DFT results

DFT-r2SCAN gives Au diffusion via vacancies in ruthenium aluminide in Pm-3m (starting from Au_Al + V_Al, lowest-energy pair with Au moved to the Ru site) (remark: a structure wasn't relaxed in its final electronic state) a Bader charge of Au (at the transition state) of -1.43 e, a magnetic moment of Au (at the transition state) of 0 μB, a relaxation volume (at the transition state) of 7.2 Å³, a shortest Au-Al distance (at the transition state) of 2.63 Å and a shortest Au-Ru distance (at the transition state) of 2.67 Å.

DFT-r2SCAN predicts that Au dissolved interstitially in a-SiCN:H with 39% H (total charge 0, sample mean over the set of cells) (remark: the glass is a bond-switching model; charge or spin leaves the guest in some cells) has a Bader charge of Au (at the transition state of migration) of -0.06 e, a net spin moment (at the transition state of migration) of 1 μB, a distance from Au to its nearest atom (at the transition state of migration) of 1.88 Å and a strain energy of the glass (at the transition state of migration) of 1.83 eV.

DFT-r2SCAN predicts that Au diffusion via vacancies in zirconium disilicide in Cmcm (substitutional on the Si site, bound to V_Si, lattice parameters c < a < b) has a Bader charge of Au (at the transition state) of -1.08 e, a magnetic moment of Au (at the transition state) of 0 μB, a relaxation volume (at the transition state) of 3.2 Å³, a shortest Au-Si distance (at the transition state) of 2.57 Å and a shortest Au-Zr distance (at the transition state) of 2.88 Å.

r2SCAN on r2SCAN+rVV10 geometries predicts that a surface Au atom (bonded to 2 H and 9 Au; 0.2 Å above the adsorbate-free surface's top heavy atom) beside the adsorbed product of the step H2 → H* + H* (H2 dissociates at a bond to H) on bare Au(111) (coverage 0.86 per nm²) (remark: the real surface's full reconstruction is left out; the product may have lower forms) has a Bader charge of Au (ground state) of 0.05 e and a Bader charge of Au (with the core hole, counting its charge) of 0.36 e.